First-principles data

When a surface Co atom (bonded to H and 9 Co; level with the adsorbate-free surface's top heavy atom; one of 2 alike) beside the adsorbed product of the step NMe2* → MeN=CH2* + H* (earlier: NMe2 is adsorbed alone) on bare Co(0001) (coverage 1.19 per nm²) is calculated with PBEsol ΔSCF on r2SCAN+rVV10 geometries (remark: its lab check passed, but had no case like this; its calibration, in a metal, may not carry over; the product may have lower forms; about the mean of a spin-split line), the Co 2p3/2 core-level binding energy (CLBE, Fermi-level reference, aligned to one measured peak) is 778.21 eV.